With DFT (r2SCAN), we obtain for Fe<sub>2</sub>PdAg in P4/mmm (remark: the magnetic order is undecided) a magnetic moment of 0.8 μB per atom.
Calculations on CaAgTe2 in P1 with DFT (r2SCAN) yield a magnetic moment of 0.0 μB per atom.
Calculations on Sc<sub>2</sub>ZrFe<sub>3</sub>Ge<sub>3</sub> in Pnma with DFT-PBEsol yield a magnetic moment of 0.0 μB per atom.
With r²SCAN+rVV10, we obtain for Ni<sub>3</sub>In<sub>2</sub>Bi<sub>5</sub> in P-3m1 a magnetic moment of 0.0 μB per atom.